Simulation summary

Within r2SCAN+rVV10, the etch step (*Si)2(*SiH)Si(OH) + HF(g) + H2O(g) → (*Si)2SiF(OH) + *SiH2 + H2O(g) (HF breaking the Si-Si dimer bond, with H2O as the proton's relay) on OH/H-terminated Si(100)-(2×1), one OH and one H per dimer, with the OH groups all on one side of the row (simulation cell with a 1.18 nm² cross-section parallel to the surface) is found to have a length of the newly formed Si-F bond in the product of 1.61 angstrom and a length of the newly formed Si-H bond in the product of 1.48 angstrom.
The etch step (*O)3Si(CH3) + HF(g) + NH3(g) → (*O)3SiF + CH4(g) + NH3(g) (HF replacing CH3, with NH3 as the proton's relay) on amorphous SiO2 with 4.1 Si-CH3 per nm² (at the Si that starts bonded to O at 1.61, O at 1.64, O at 1.66 and C at 1.84 Å, whose 1.84 Å bond breaks, 1.45 nm² cell) was studied in r2SCAN+rVV10 (remark: may include the release of crowding strain; one patch of a glass that a learned potential made; one site of one small amorphous model), where its length of the newly formed Si–F bond in the product equals 1.58 angstrom.